First-principles data

CuTaO3 (C2/m), (001) surface, ending in half a plane of Cu over O, from the bulk band edges / DFT-r2SCAN / ionisation energy: 5.5 eV